Simulation summary

[RPBE//rev-vdW-DF2] cyclo[C(C(C)(CH2))CH(O)CC(C)CHCH] adsorbate on the (0001) surface of ruthenium (remark: the same calculation in rev-vdW-DF2 missed its lab check): formation energy (against CH4(g), H2O(g) and H2(g)) = 15.33 eV
[r2SCAN+rVV10] a free-standing (111) film of 3 cation layers cut from monoclinic (P21/c) Hf0.5Zr0.5O2, Hf and Zr in alternate planes, with 4 H2O taken up on each face per 49 Å² cell (remark: not checked against measurements; sensitive to the arrangement of H): magnitude of the difference between its faces' vacuum levels = 0.11 eV, change in ionisation energy from the bare film (from the bulk band edge, mean of both faces) = -0.96 eV
[HSE06 (partly with r2SCAN force constants) + T-matrix and Boltzmann transport] cubic aluminum antimonide in F-43m, Ge atom occupying a Sb lattice site, q = -1, n_def = 1 × 10²⁰ cm⁻³, no scattering by free carriers (remark: the same calculation in r2SCAN missed its lab check on dopants that give free carriers; the defect's scattering is probably a little low): mean phonon-defect scattering rate (0.5 THz) = 0.011 ns⁻¹, mean phonon-defect scattering rate (1 THz) = 0.21 ns⁻¹, mean phonon-defect scattering rate (1.5 THz) = 1.6 ns⁻¹, mean phonon-defect scattering rate (2 THz) = 6.9 ns⁻¹, mean phonon-defect scattering rate (3 THz) = 20 ns⁻¹
[LAK on r2SCAN geometries] amorphous Ga-Zn-O with Ga:Zn = 5:1, O atom (neighbours Ga at 1.84 Å (which has 4 O), Ga at 1.88 Å (3 O), Ga at 1.93 Å (5 O); 2.98 Å from the defect) at an O vacancy (charge +1; the missing O was bonded to 3 Ga; nearest metals Ga at 1.7 Å, Ga at 1.8 Å, Ga at 2.3 Å, Ga at 3.4 Å and Ga at 3.4 Å) (remark: not checked against measurements; a learned potential made the glass; this form is never the stable one in HSE06): isotropic ¹⁷O hyperfine coupling = -69.2 MHz, principal ¹⁷O hyperfine value (smallest in size) = -58.1 MHz, principal ¹⁷O hyperfine value (middle in size) = -58.3 MHz, principal ¹⁷O hyperfine value (largest in size) = -91.2 MHz
[HISS] V_O in amorphous Ga-Zn-O (Ga:Zn = 2:1 at. ratio), sample #7, 168 atoms (remark: a learned potential made the glass; not checked against measurements; the highest saddle's energy is only estimated; corrected for the glass's own relaxation): long-range migration barrier from the deepest site (charge +2) = 2.20 eV
[PBEsol + Boltzmann transport] D513 Ni2Al3(11-20) with one adsorbed N atom per cell, surface unit cell of area 135 Å² (remark: the same calculation in r2SCAN missed its lab check on pure metals): diffuseness 1 - p of electron scattering (share of drift momentum lost, 0 if specular) = 0.438, added resistivity times thickness per surface of a thick film (averaged over current directions) = 12.18 μΩ cm nm, added resistivity times thickness per surface of a thick film (current along [0001]) = 13.56 μΩ cm nm, added resistivity times thickness per surface of a thick film (current along [1-100]) = 10.81 μΩ cm nm, diffuse-scattering cross-section per defect = 44.3 Å², rise in resistivity times thickness over the clean surface's, scaled to one defect per nm² = 12.33 μΩ cm nm
[r2SCAN-D4/SMD//B3LYP-D4 with no outer waters] aqueous conversion of [TaO(OH)3(H2O)2] and C6H5NO2 into [TaO(C6H4NO2)(OH)2(H2O)] with elimination of 2 H2O, ligand, in any protonation state: picolinate (remark: not checked against measurements, and ωB97M-V/SMD's mean absolute error on binding constants is 8.1 log units): log10 of the equilibrium constant at 25 °C = 6.8
[a collision-limit estimate on PBE0-D3(BJ)] the gas-phase reaction Mg(acac)2 → Mg(acac) + acac, acac: acetylacetonato (remark: not checked against measurements): log10 of an upper bound on the high-pressure rate constant in s⁻¹ (200 °C) = -35.1, log10 of an upper bound on the high-pressure rate constant in s⁻¹ (300 °C) = -25.3, log10 of an upper bound on the high-pressure rate constant in s⁻¹ (400 °C) = -18.4
[PBE0-D3(BJ)//ωB97X-D3(BJ)] gas-phase dissociative electron attachment e⁻ + PH2(OtBu) → PH2⁻ + OtBu (remark: not checked against measurements): thermochemical threshold energy at 0 K = 2.04 eV
[transition-state theory on r2SCAN+rVV10] pristine W(110), H2 adsorbed on a full inhibitor layer of 3-hexyne (bound by hexyne → C6H9* + ½ H2; 3.4 per nm²), 1.48 nm² surface unit cell, gas-phase pressure of 10 Pa (remark: this method missed its lab check on layers' densities and losses): log10 of the equilibrium fractional coverage by the intact molecule, ignoring reactions (250 °C) = -6.2
[transition-state theory on r2SCAN+rVV10] organosilicate glass (SiCOH) with CH3/Si = 2/3 (Si27C18O45H54 model), reaction Si-CH3 + HF → Si-F + CH4 of one molecule with one Si-CH3 bond, a single typical 1.83 Å bond between the attacked Si (bound to 3 O, 1 C) and the leaving C (bound to 3 H, 1 Si, angles to the bond 110°, 110°, 113°) (remark: not checked against measurements; the glass is a bond-switching model; no tunnelling or back reaction): log10 of the prefactor in s⁻¹ (including the zero-point term, 900 °C) = 12.5
[r2SCAN-D4//ωB97X-D3(BJ)] gas-phase dissociative ionization e⁻ + ReO3Me → ReO3⁺ + CH3 + 2 e⁻ (remark: not checked against measurements): thermochemical threshold energy at 0 K = 13.86 eV
[r2SCAN molecular dynamics] Si(100)-(2×1), with one H on each dimer atom, then modified (added HCl: 0.8 per nm²), recoil ejection of H from the surface, kick along the outward normal to the H atom, which has 1 H-Si bond to the surface and lies 0.49 Å below the highest atom, 1.18 nm² cell at 0 K, one trajectory after a recoil of 3.693 eV: magnetic moment within the H's atomic spheres (at 2.14 fs) = 0.00 μB, magnetic moment within the H's atomic spheres (at 4.95 fs) = 0.00 μB, magnetic moment within the H's atomic spheres (at 9.2 fs) = 0.32 μB, magnetic moment within the H's atomic spheres (at 15.28 fs) = 0.36 μB
[CCSD(T)//ωB97X-D3(BJ)] gaseous InH2(NH2), name: amidodihydridoindium (remark: not checked against measurements): vertical ionization energy = 9.28 eV, adiabatic ionization energy = 8.63 eV, adiabatic electron affinity = 0.33 eV, anion vertical detachment energy = 1.01 eV
[HSE06 on r2SCAN geometries] amorphous InGaZnO4, O atom (bonded to 3 Ga; 3.88 Å from the defect) at an O vacancy (charge +2; the missing O was bonded to 1 In and 2 Zn; nearest metals In at 2.2 Å, Zn at 2.4 Å, Zn at 2.5 Å, Ga at 2.7 Å and Ga at 2.8 Å) (remark: such values missed their lab check; a learned potential made the glass): quadrupole coupling C_Q of ¹⁷O = 5.53 MHz
[PBE0-D3(BJ)] gaseous TeCl(SH): dipole moment = 1.91 D, HOMO energy = -6.68 eV, theoretical HOMO-LUMO gap = 4.28 eV, zero-point energy = 28.1 kJ/mol, standard entropy at 298 K = 321 J/(mol K), harmonic wavenumber of the strongest infrared band = 360 cm-1
[transition-state theory on ωB97M-V//r2SCAN+rVV10] amorphous MoO3 with 4.1 OH per nm² (a model of molybdenum's native oxide), reaction MoO2Br2 → MoO2Br* + Br*, 1.46 nm² cell, gas at 10 Pa (remark: r2SCAN+rVV10 missed its lab check on sticking probabilities; from a constrained structure, not a true saddle; one patch of a glass that a learned potential made; the product can fall back, so it assumes a further step that takes 1 s; with estimated vibrations): log10 of the net rate per site in s⁻¹, ignoring competing reactions (150 °C) = -10.5, log10 of the net rate per site in s⁻¹, ignoring competing reactions (250 °C) = -11.2, log10 of the net rate per site in s⁻¹, ignoring competing reactions (350 °C) = -11.7, log10 of the net rate per site in s⁻¹, ignoring competing reactions (450 °C) = -12.0
[transition-state theory on ωB97M-V//r2SCAN+rVV10] amorphous Al2O3 film surface with an areal OH density of 7.2/nm², reaction BuCCH → C6H9* + H* (by C-H scission; BuCCH = 1-hexyne), 1.11 nm² surface unit cell, gas-phase pressure of 10 Pa (remark: r2SCAN+rVV10 missed its lab check on sticking probabilities; a lower path may exist; includes a surface proton's move; one patch of a glass that a learned potential made; the slab has a lower form; with estimated vibrations): log10 of the rate constant of the reaction from the adsorbed state in s⁻¹ (250 °C) = -2.6
[PBEsol] diamond-cubic germanium in Fd-3m, substitutional Bi impurity, charge state +1 (remark: the host's gap nearly or wholly closes in this functional): stretching force constant between Bi and Ge (the 4 nearest Ge) = 6.2 eV/Å²
[r2SCAN+rVV10] a free-standing (010) film of 6 cation layers cut from polar orthorhombic (Pca21) ZrO2, polar axis c, with 1 × (O added as a peroxide) on each face per 27 Å² cell (remark: not checked against measurements): mean cation Bader charge in cation layer 1 (counted from the surface, mean of both faces) = 2.62 e, mean cation Bader charge in cation layer 2 (counted from the surface, mean of both faces) = 2.67 e, mean cation Bader charge in cation layer 3 (counted from the surface, mean of both faces) = 2.68 e
[transition-state theory with Eckart tunneling on PBE0-D3(BJ)//ωB97X-D3(BJ)] the gas-phase reaction Al(CH3)3 + cyclo[NHSiH2NHSiH2] → Al(NHSiH2NHSiH2CH3)(CH3)2, second reactant: a molecular model of a silazane ring of two Si; surface modeled: silicon nitride (remark: not checked against measurements; a structure keeps a stray imaginary mode; overstated, as the saddle lies below the reactants): log10 of the rate constant in cm³ molecule⁻¹ s⁻¹ (100 °C, high-pressure limit) = -10.8, log10 of the rate constant in cm³ molecule⁻¹ s⁻¹ (200 °C, high-pressure limit) = -11.7, log10 of the rate constant in cm³ molecule⁻¹ s⁻¹ (300 °C, high-pressure limit) = -12.3, log10 of the rate constant in cm³ molecule⁻¹ s⁻¹ (400 °C, high-pressure limit) = -12.7
[r2SCAN] β-silicon nitride, complex of a Si-on-N antisite and an O atom occupying a N lattice site, charge 0, on the N site with 3 Si at 1.73 to 1.74 Å, atom: O with 3 Si at 1.70 to 1.92 Å, part of the defect: Bader charge of O (ground state) = -1.69 e
[B2GP-PLYP-D3(BJ)//ωB97X-D3(BJ)] gas-phase dissociative ionization e⁻ + EtPO3H2 → PO(OH)2 + C2H5⁺ + 2 e⁻, parent molecule: ethylphosphonic acid (remark: not checked against measurements): thermochemical threshold energy at 0 K = 11.88 eV
[ωB97M-V/SMD//B3LYP-D4] ethylenediamine-assisted Si–O hydrolysis step in the aqueous etching of SiO2 (modeled by the Si(OH)F2-OSiH3 cluster), 3 additional explicit water molecules, 1 M etchant, associative mechanism (remark: this method missed its lab check): electronic energy of the reactant complex relative to the separated reactants = -79.3 kJ/mol, electronic energy of the first transition state relative to the separated reactants (Si-O forms and H transfer) = -43.2 kJ/mol, electronic energy of the intermediate relative to the separated reactants (adduct) = -80.2 kJ/mol, electronic energy of the second transition state relative to the separated reactants (Si-O breaks) = -54.4 kJ/mol, electronic energy of the product complex relative to the separated reactants = -80.4 kJ/mol